At the SevenNet-0 (machine-learned potential) level, V3Nb3Ge2Si (P-62m) shows a volume of 15 Å³/atom.

According to r²SCAN, GaAlAsSb (P3m1) has a formation energy of -0.3 eV/atom.